{"compound": "BeO", "space_group": "F-43m", "method": "PBEsol, quasi-harmonic to first order", "orientationally averaged linear TEC α at room temperature (GGA-PBEsol) [10⁻⁶/K]": 4.8, "DFT-PBEsol average linear TEC in the range 300–1000 K [10⁻⁶/K]": 8.2, "GGA-PBEsol mean Grüneisen coefficient at room temperature": 0.97, "measured": "BeO (P63mc): linear thermal expansion coefficient 8.9 10⁻⁶/K (ceramic, 293 to 1273 K); BeO (bromellite, P63mc): Grüneisen parameter 1.27 (298 K)"}
{"compound": "La3MgBi5", "space_group": "P63/mcm", "method": "PBEsol, quasi-harmonic to first order", "orientationally averaged linear TEC α at room temperature (GGA-PBEsol) [10⁻⁶/K]": 18.2, "GGA-PBEsol mean Grüneisen coefficient at room temperature": 2.15, "thermal pressure coefficient αK_T at room temperature (PBEsol) [MPa/K]": 3.00}
{"compound": "Zr3C2", "space_group": "C2/m", "method": "PBEsol, quasi-harmonic to first order", "orientationally averaged linear TEC α at room temperature (GGA-PBEsol) [10⁻⁶/K]": 5.1, "DFT-PBEsol average linear TEC in the range 300–1000 K [10⁻⁶/K]": 6.0, "GGA-PBEsol mean Grüneisen coefficient at room temperature": 1.14, "thermal pressure coefficient αK_T at room temperature (PBEsol) [MPa/K]": 2.47}
{"compound": "Cr4AlB4", "space_group": "Immm", "method": "PBEsol, quasi-harmonic to first order", "orientationally averaged linear TEC α at room temperature (GGA-PBEsol) [10⁻⁶/K]": 6.1, "DFT-PBEsol average linear TEC in the range 300–1000 K [10⁻⁶/K]": 7.9, "GGA-PBEsol mean Grüneisen coefficient at room temperature": 1.48, "thermal pressure coefficient αK_T at room temperature (PBEsol) [MPa/K]": 4.81}
{"compound": "CaLaTc4Si4", "space_group": "P4/mmm", "method": "PBEsol, quasi-harmonic to first order", "orientationally averaged linear TEC α at room temperature (GGA-PBEsol) [10⁻⁶/K]": 6.0, "DFT-PBEsol average linear TEC in the range 300–1000 K [10⁻⁶/K]": 6.5, "GGA-PBEsol mean Grüneisen coefficient at room temperature": 1.06, "thermal pressure coefficient αK_T at room temperature (PBEsol) [MPa/K]": 2.31}
{"compound": "CdTl3Bi", "space_group": "I4mm", "method": "PBEsol, quasi-harmonic to first order", "orientationally averaged linear TEC α at room temperature (GGA-PBEsol) [10⁻⁶/K]": 28.5, "GGA-PBEsol mean Grüneisen coefficient at room temperature": 2.13, "thermal pressure coefficient αK_T at room temperature (PBEsol) [MPa/K]": 3.15}
{"compound": "sphalerite (ZnS)", "method": "PBEsol, quasi-harmonic to first order", "orientationally averaged linear TEC α at room temperature (GGA-PBEsol) [10⁻⁶/K]": 6.9, "DFT-PBEsol average linear TEC in the range 300–1000 K [10⁻⁶/K]": 7.8, "GGA-PBEsol mean Grüneisen coefficient at room temperature": 0.83, "thermal pressure coefficient αK_T at room temperature (PBEsol) [MPa/K]": 1.60, "measured": "linear thermal expansion coefficient 6.8 10⁻⁶/K (sphalerite), Grüneisen parameter -0.14 (zincblende, low-temperature limit, from thermal expansion)"}
{"compound": "AlB2-type ScB2", "method": "PBEsol, quasi-harmonic to first order", "orientationally averaged linear TEC α at room temperature (GGA-PBEsol) [10⁻⁶/K]": 5.9, "DFT-PBEsol average linear TEC in the range 300–1000 K [10⁻⁶/K]": 7.9, "GGA-PBEsol mean Grüneisen coefficient at room temperature": 1.25, "measured": "linear thermal expansion coefficient 7.1 10⁻⁶/K (293 to 873 K, average over directions)"}